First-principles data

LAK on r2SCAN geometries run on amorphous indium-gallium oxide (3:1 In:Ga), free of defects (remark: such values missed their lab check, which had only other elements; a learned potential made the glass) finished: mean size of the quadrupole coupling C_Q of ¹¹⁵In (mean over 8 quenched samples) = 202 MHz, mean size of the quadrupole coupling C_Q of ¹¹⁵In (lowest of 8 quenched samples) = 190 MHz, mean size of the quadrupole coupling C_Q of ¹¹⁵In (highest of 8 quenched samples) = 217 MHz, scatter (1σ) of the mean size of the quadrupole coupling C_Q of ¹¹⁵In (over 8 quenched samples) = 11 MHz